Calculated properties

Calculations on the gas-phase reaction Si(CH3)2(N(CH3)2)2 + cyclo[CH2SiH2CH2SiH2] → Si(CH3)2(N(CH3)2)(CH2SiH2CH2SiH2N(CH3)2) (second reactant: a molecular model of a carbosilane ring of two Si; surface modeled: a low-k organosilicate) with ωB97X-D3(BJ) yield a Hirshfeld charge on the less positive Si at the reaction site in the product of 0.36 e and a Hirshfeld charge on the more positive Si at the reaction site in the product of 0.41 e.